First-principles data

compound, space group, system, method, remark, result
the gas-phase dissociative ionization e⁻ + TiCpH2 → TiCpH + H⁺ + 2 e⁻, -, -, CCSD(T)//ωB97X-D3(BJ), not checked against measurements, thermochemical threshold at 0 K 16.13 eV
the bcc W(110) / 2 atomic planes of bcc Ta(110) / bcc W(110) junction, -, "listed from the bottom up, strained by up to 2.7%, close-packed rows parallel", DFT (r2SCAN), this method missed its lab check; an idealized interface, interfacial adhesion energy between the Ta and the upper W 6.47 J/m2
RuOF2/Ru(0001), -, -, rev-vdW-DF2, "some starts fell apart, so it may be short-lived", vibrational zero-point energy change accompanying adsorption 0.03 eV; total net Bader charge summed over the adsorbate atoms -1.08 e; change in work function due to adsorption of one adsorbate per 1.02 nm² 0.82 eV; highest harmonic vibrational frequency of the adsorbate 603 cm-1
amorphous Al2O3 with 7.2 OH/nm², -, "reaction Ru(tmm)(CO)3 → Ru(tmm)(CO)2* + CO (Ru(tmm)(CO)3 = tricarbonyl(trimethylenemethane)ruthenium) at a full inhibitor layer of bis(dimethylamino)dimethylsilane (bound by SiMe2(NMe2)2 + H* → SiC4H12N* + C2H7N; 1.8 per nm²), less one molecule per cell,, in-plane cell area 1.11 nm², pressure of the gas 10 Pa", transition-state theory on HSE06-D3(BJ)//r2SCAN+rVV10, not checked against measurements; an unconfirmed saddle; one patch of a glass that a learned potential made; the slab has a lower form; with estimated vibrations, "log10 of the site-normalized net reaction rate in s⁻¹ at 150 °C, with competing channels neglected -10.9; log10 of the site-normalized net reaction rate in s⁻¹ at 250 °C, with competing channels neglected -8.9; log10 of the site-normalized net reaction rate in s⁻¹ at 350 °C, with competing channels neglected -7.5"
beta-Si3N4, "P63/m, no. 176", "Os-for-Si substitution (Os(Si)), net magnetization 2 μB (q = -4), 1 μB (q = -5), metastable geometry for q = -5", DFT (r2SCAN), one charge is never the lowest (negative U); the spin is unsure; an unsure charge correction; such values missed their lab check, "spectral width of the emission at T = 0 K (h⁺ capture, initial q = -5) 0.46 eV"
Langmuir–Hinshelwood reaction PtCl2* + H* → PtCl* + HCl* on the Si termination of PtSi(011) (axis convention b < a < c), -, -, optB88-vdW//rev-vdW-DF2, "the same calculation in rev-vdW-DF2 missed its lab check; the saddle is only one stage's, and another may be higher; DFT didn't follow the whole path", activation energy Ea (reference: reactants adsorbed separately) 1.49 eV
"InGaZnO4 (amorphous, low density, 5.53 g/cm³)", -, "O atom (bonded to 2 In and 1 Zn; 3.00 Å from the defect) at an O vacancy holding two H (charge 0; as two H on metals; the missing O was bonded to 2 In and 1 Zn; nearest metals In at 2.0 Å, Zn at 2.1 Å, In at 2.1 Å, Zn at 3.6 Å and Zn at 3.6 Å)", HSE06 on r2SCAN geometries, such values missed their lab check; a learned potential made the glass, ¹⁷O quadrupole coupling constant (C_Q) 4.37 MHz
(CH3)2NNH2* → CH3N(CH2)NH2* + H* on Ir(111), -, -, optB88-vdW//rev-vdW-DF2, not checked against measurements, ΔE_rxn (species adsorbed separately) -0.35 eV
RuSi, "Pm-3m, no. 221", "F trapped at a vacancy of Ru, F coordinated by 3 Si and 1 Ru", PBEsol on rescaled r2SCAN geometries, not checked against measurements, "vacancy trapping energy of interstitial fluorine neglecting zero-point energy (positive when trapping is favorable) 3.09 eV; vacancy trap binding energy for the fluorine interstitial (attraction positive, r2SCAN ZPVE included) 3.12 eV"
h-Al2Ti, -, "top-surface normal (010), J in the surface plane, J ⊥ [100], single crystal, p = 0, b > a setting", r2SCAN + a Boltzmann size-effect model, not checked against measurements; its bulk resistivity comes from a calculation that missed its lab check, "295 K resistivity of a square nanowire, 5 nm × 5 nm cross-section 66.2 μΩ cm; 295 K resistivity of a square nanowire, 10 nm × 10 nm cross-section 44.6 μΩ cm; 295 K resistivity of a square nanowire, 20 nm × 20 nm cross-section 33.2 μΩ cm"
the gas-phase reaction HfCl2(OiPr)2 → HfCl(OiPr)2 + Cl, -, -, a collision-limit estimate on ωB97M(2)//PBE0-D3(BJ), not checked against measurements, upper limit of log10 k∞ (k∞ in s⁻¹) at 200 °C -39.9; upper limit of log10 k∞ (k∞ in s⁻¹) at 300 °C -30.0; upper limit of log10 k∞ (k∞ in s⁻¹) at 400 °C -23.0
third transition state for cleavage of the Si–N bond in the SiCN cluster model Si(CH3)2(NH2)-NHSiH3 by HF2⁻ in aqueous solution, -, "3 further explicit waters, etchant at 1 mol/L, associative path; at this point: Si-N breaks and H transfer", B3LYP-D4/C-PCM, -, Si–N_LG distance (LG: leaving group) 2.209 Å; magnitude of the unstable-mode frequency 674 cm-1
diamond cubic Si, "Fd-3m, no. 227", "Cr at an interstitial site (Cr(i)), charge +1, spin 5/2, about Td symmetry, nucleus: Si with 4 Si at 2.35 to 2.36 Å, 4.53 Å from the atom with the most spin, mean of 12 alike", hybrid DFT (HSE06), the isotropic part lacks core polarization, isotropic ²⁹Si hyperfine parameter A_iso -2.18 MHz; b(²⁹Si) (A∥ = a + 2b) -0.20 MHz
RuAl, Pm-3m, cleavage on the (110) plane, DFT (r2SCAN), this method missed its lab check; r2SCAN probably overstates the clean faces' magnetism; leaves out plastic flow and lattice trapping, "minimum Griffith mode-I fracture toughness over crack-front directions 1.23 MPa m^0.5; mode I critical stress intensity factor from the Griffith criterion, maximized over crack-front directions 1.27 MPa m^0.5"
unsupported 3-cation-layer (011) slab cleaved from ferroelectric o-ZrO2 (Pca21), -, "bulk P ∥ c, clean slab, +/− faces set by P as cut", one-shot HSE06 on r2SCAN+rVV10 orbitals and geometries, "not checked against measurements; the film left that phase as it relaxed, and what it became depends on the search; the k-mesh can miss a band edge", ionization energy at the positive polar face 6.98 eV; IP (P⁻ surface) 8.32 eV; χ (P⁺ surface) 1.76 eV; electron affinity of the negative polar surface 3.09 eV; calculated band-gap energy (counting any surface states) 5.22 eV
F⁻ attack on a Sn(OH)3-OSn(OH)3 cluster representing SnO2 with Sn–O bond rupture in aqueous medium, -, "1 further explicit water, etchant at 1 mol/L, a path on which the metal first binds the new group", ωB97M-V/SMD//B3LYP-D4, "this method missed its lab check; the metal has fewer neighbors than in many solids, so may react far more easily than its film; the metal may hold too few waters; with so few waters the separated reactants lie too high, so the etchant seems too reactive; ωB97M-V's barriers on metals are below measured ones; forms with a further bridge, which can be much lower, were left out", "gas-phase electronic contribution to ΔG‡ at 25 °C 52.8 kJ/mol; continuum solvation correction ΔΔG_solv to the free-energy barrier at 25 °C 17.3 kJ/mol; zero-point energy contribution to the Gibbs free energy of activation at 25 °C -1.4 kJ/mol; ΔH‡_thermal (25 °C, excl. ZPE) -2.9 kJ/mol; −TΔS contribution to ΔG‡ at 25 °C 4.9 kJ/mol"